{"compound": "niobium disulfide (NbS2)", "space_group": "P-3m1", "method": "rev-vdW-DF2", "remark": "doubtful: it includes the strain energy of another functional's geometry", "enthalpy of formation [eV per atom]": -1.18, "expt.": "NbS2 (phase not stated): formation enthalpy = -356 kJ/mol (298.15 K)"}
{"compound": "Ba3TaPb2O9", "space_group": "P4/mmm", "system": "at the lattice parameters of Ba3TaTi2O9", "method": "LDA", "DOS near EF (about ±0.4 eV) [states/eV per atom]": 0.064}
{"compound": "Cd2PI", "space_group": "P3m1", "method": "LDA", "minimum optical phonon frequency ω_min at the Γ point (imaginary modes negative) [1/cm]": 27.56}
{"compound": "WMoO6", "space_group": "P4cc", "method": "PBEsol", "V/N [Å^3/atom]": 13.5}
{"compound": "BaSrTa2O6", "space_group": "P4/mmm", "method": "PBEsol", "enthalpy of formation [eV per atom]": -2.99}
{"compound": "RuPtGeSi", "space_group": "Pmn21", "method": "SevenNet-0 (machine-learned potential)", "minimum optical phonon frequency ω_min at the Γ point (imaginary modes negative) [1/cm]": 56.80}
{"compound": "Hf2CSi", "space_group": "Pmmn", "system": "at 3 GPa", "method": "r2SCAN", "DOS near EF (about ±0.2 eV) [states/eV per atom]": 0.220}
{"compound": "Mn2PBr", "space_group": "Cm", "system": "uniaxial strain ε = +1% along [100]", "method": "PBE", "distance from P to its farthest first-shell neighbor [Å]": 2.477, "average lateral strain [%]": -0.257}
{"compound": "CSi2", "space_group": "P3m1", "method": "r2SCAN", "V/N [Å^3/atom]": 12.2}
{"compound": "Mg3Zn5O8", "space_group": "P3m1", "system": "+3% shear strain between [11-20] and [0001]", "method": "PBE", "calculated minimum direct energy gap [eV]": 1.290}
{"compound": "PtOS", "space_group": "P4/nmm", "method": "PET-OMat-S (machine-learned potential)", "V/N [Å^3/atom]": 12.9}
{"compound": "cesium lead iodide (CsPbI3)", "space_group": "I4/mcm", "method": "PBE", "remark": "doubtful: it includes the strain energy of another functional's geometry", "total energy with respect to the Pnma structure [meV/atom]": 14.59}
{"compound": "Ti3Nb2Ru5", "space_group": "P2/m", "system": "uniaxial strain ε = -0.8% along [100]", "method": "MACE-MPA-0 (machine-learned potential)", "V/N [Å^3/atom]": 15.1}
{"compound": "lithium oxide (Li2O)", "space_group": "Fm-3m", "system": "under biaxial strain of -1% in the (111) plane", "method": "LAK", "energy difference ΔE with respect to the unstrained lattice [meV/atom]": 0.324, "avg. in-plane stress (+ = tension) [GPa]": -1.375}
{"compound": "vacancy-ordered double perovskite rubidium hexachloroplatinate", "space_group": "Fm-3m", "method": "PBE0@PBE", "calculated energy band gap [eV]": 3.99}
{"compound": "Ga2InP3", "space_group": "P3m1", "method": "PBEsol", "remark": "without LO-TO splitting", "ω_max(Γ) [1/cm]": 369}
{"compound": "α-Sr2CrO4", "method": "WC", "DOS near EF (about ±0.2 eV) [states/eV per atom]": 0.396, "spin polarisation near the Fermi level [%]": 95.85, "largest local spin magnetic moment μ_spin [Bohr magnetons]": 1.692}
{"compound": "Pb2HfZrO6", "space_group": "P4/mmm", "method": "WC", "remark": "doubtful", "harmonic mean of the directional hole effective masses [m_0]": 1.671}
{"compound": "CdNiGe2O4", "space_group": "Cm", "system": "at the lattice parameters of CdSnGe2O4", "method": "PBE", "DOS near EF (about ±0.2 eV) [states/eV per atom]": 0.082, "spin polarisation near the Fermi level [%]": 6.99, "largest local spin magnetic moment μ_spin [Bohr magnetons]": 1.526}
{"compound": "Ga8SeS7", "space_group": "P3m1", "method": "PET-OMAD-S+D3(BJ) (machine-learned potential)", "elastic stiffness constant C44 [GPa]": 13.05, "Poisson's ratio νH in the Hill approximation": 0.244}
{"compound": "RuIrGeSi", "space_group": "P4mm", "system": "+1% (001) biaxial strain, out-of-plane dimension fixed", "method": "SevenNet-l3i5 (machine-learned potential)", "energy difference ΔE with respect to the unstrained lattice [meV/atom]": 4.297, "avg. in-plane stress (+ = tension) [GPa]": 4.892}
{"compound": "rock-salt titanium nitride", "system": "under biaxial strain of +1% in the (110) plane", "method": "RPBE", "calculated energy band gap [eV]": 0.00, "expt.": "unstrained TiN (rock-salt (B1), Fm-3m): band gap = 0 eV (a metal, no gap)"}
{"compound": "BiI2", "space_group": "I4/mmm", "method": "PBE+D3(BJ)", "basal-plane ρλ [10⁻¹⁶ Ω m²]": 15.82, "bulk resistivity × MFP, c direction [10⁻¹⁶ Ω m²]": 50.23}
{"compound": "ZrWMo2Se2Te6", "space_group": "Pm", "system": "pressure: 4 GPa", "method": "PBE", "DOS near EF (about ±0.4 eV) [states/eV per atom]": 0.431}
{"compound": "α-MgH2", "space_group": "P42/mnm", "system": "at 8 GPa", "method": "PBE0", "calculated energy band gap [eV]": 5.69}
{"compound": "ZnCdTe2", "space_group": "I-42d", "method": "HSE06@PBE", "calculated minimum direct energy gap [eV]": 1.752}
{"compound": "PtCu", "space_group": "P3m1", "system": "under biaxial strain of +0.75% in the (0001) plane", "method": "CHGNet 0.3.0 (machine-learned potential)", "energy difference ΔE with respect to the unstrained lattice [meV/atom]": 1.173, "avg. in-plane stress (+ = tension) [GPa]": 1.751}
{"compound": "RbAuSe", "space_group": "Cmcm", "system": "under biaxial strain of +4.5% in the (001) plane", "method": "PBEsol", "static k value": 8.6}
{"compound": "IrPdGeSi", "space_group": "Pm", "method": "rev-vdW-DF2", "calculated energy band gap [eV]": 0.00}
{"compound": "Ba2TiNbO6", "space_group": "P4/mmm", "method": "MACE-MPA-0 (machine-learned potential)", "minimum optical phonon frequency ω_min at the Γ point (imaginary modes negative) [1/cm]": -98.31}
{"compound": "Nb2W2S7Se", "space_group": "Pm", "system": "-2.4% uniaxial strain along [100]", "method": "GFN1-xTB (tight binding)", "calculated energy band gap [eV]": 0.00}
{"compound": "ZrTi2Ni2Si3", "space_group": "Pm", "method": "LAK", "DOS near EF (about ±0.2 eV) [states/eV per atom]": 0.932}